First-principles data

r2SCAN gives L12-ordered Cu$_3$Ag a lowest principal value of ρ$_e$-ph at 300 K from r2SCAN with any correction for spin-orbit interaction of 2.52 μΩ·cm.

r2SCAN gives Zn$_4$OS$_3$ in P-43m (temperature: 300, carriers: holes, doping: 19) a polar phonon effective energy ħω_eff of 47 meV and an input longitudinal modulus for the AMSET calculation of 140 GPa.

r2SCAN predicts that CuPt-ordered InGaSb$_2$ (11-20) has an ionization potential of 4.7 eV.

r2SCAN predicts that Ba$_3$P$_{14}$ in P2$_1$/c has a bulk modulus B$_0$ of 23 GPa.